| Formula | Functional | Mg height above the topmost atoms of the clean surface [Å] | off-site displacement of Mg [Å] | r(Mg–nearest Ru) [Å] | net Bader charge of Mg [e] | Maximum host-atom displacement [Å] |
|---|---|---|---|---|---|---|
| single magnesium solute atom on a substitutional site 0.3 Å below the (10-11) surface of ruthenium | rev-vdW-DF2 | 0.32 | 0.63 | 2.65 | 1.39 | 0.12 |